DFT results

Crystal & Symmetry & Functional & Film's extinction coefficient k at 365 nm & Film's refractive index n at 365 nm \\
\hline
Hf2Te3 & R-3 & r2SCAN, with independent particles & 1.56 & 2.80 \\
monoclinic CuMg$_2$V$_2$O$_8$ & P2$_1$/c, No. 14 & r2SCAN+U with the gap of HSE06, with independent particles & 0.00 & 2.16 \\